Simulation summary

aqueous [VF5(H2O)]⁻ (octahedral, doublet) was studied in ωB97M-V/SMD//B3LYP-D4 with no outer waters, where its E_HOMO equals -10.259 eV, its lowest unoccupied molecular orbital (LUMO) energy (state may be diffuse) equals -0.863 eV, its continuum solvation energy equals -283.3 kJ/mol and its electric dipole moment μ (centre-of-mass origin) equals 7.54 D.

WSe2 (2H polytype, P63/mmc) containing 6.7×10²⁰ Os atoms per cm³ on 4.17% of its W lattice sites (3D bulk layered phase, charge-neutral ordered dopants, undoped r2SCAN+rVV10 cell, mm2 dopant site, no spin-orbit) was studied in HSE06 on r²SCAN+rVV10 geometries (remark: not checked against measurements), where its doping-induced shift of the fourth-lowest split conduction-band-edge level equals 0.074 eV and its CB-edge spectral weight in the fourth-lowest split level equals 10 %.

Within r²SCAN on HSE06 geometries, the Sn_Ga–H_i pair in ZB GaAs (charge +1, spin 1/2, about C3v symmetry, nucleus: As with 3 Ga at 2.47 Å and 1 Sn at 2.60 Å, 2.6 Å from the atom with the most spin, mean of 3 alike) (remark: this charge is never the stable one; the isotropic part lacks core polarization; in a test radical the isotropic part was over 25% off the all-electron value) is found to have a Fermi contact hyperfine constant of ⁷⁵As of 32.5 MHz and a b(⁷⁵As) (anisotropic hf term, A∥ = a + 2b) of 27.4 MHz.

Within DFT (r2SCAN), a Te_Sb center in zinc-blende GaSb (energetically preferred configuration in each charge state) (remark: not checked against measurements) is found to have an Ω_rel for q = +1 with EF at the valence-band maximum of 6.6 Å³, an Ω_rel for q = +1 with EF at the conduction-band minimum of 29.2 Å³, a gradient of formation energy against tensile biaxial strain, (001) plane, charge +1, p-type limit (EF at VBM) of -25 meV/% and a strain derivative of the defect formation energy under uniaxial tension along [110], charge state +1, Fermi level at the VBM of -12 meV/%.

Within r²SCAN with HSE06 band edges, a C_Se center in Zn4SeS3 (P-43m) (atomically ordered alloy) (remark: a charge may not be stable; the host's gap may be too narrow) is found to have a (+3/+2) CTL above the VBM of 0.29 eV and a (+3/+2) CTL below the CBM of 2.74 eV.

Within hybrid DFT (HSE06), a Cr_Mg center in rock-salt MgO (charge 0, spin 2, about D4h symmetry, nucleus: Cr with 6 O at 2.07 to 2.20 Å, part of the defect and with the most spin) (remark: transition-metal guests' couplings missed their lab check; the orbital term is left out, and may be large) is found to have a ⁵³Cr isotropic HFCC a_iso of 32.8 MHz and a ⁵³Cr dipolar hyperfine coupling A_dip (A∥ = A_iso + 2A_dip) of 6.95 MHz.

SiCl4 adsorbed on the mixed nickel/silicon-terminated (111) face of NiSi already covered with 1.7 CH2CHCH2 species per square nanometer (surface cell area 1.16 nm²) was studied in rev-vdW-DF2, where its internal Cl-Si bond length of the adsorbate equals 2.04 Å.

Al(N(CH3)2)3 adsorbed on Al/Ni-terminated NiAl(110) precovered with 8.5 CO per nm² (1.64 nm² cell) was studied in RPBE//rev-vdW-DF2 (remark: the same calculation in rev-vdW-DF2 missed its lab check on clean surfaces), where its Ead (negative = bound) equals 0.40 eV.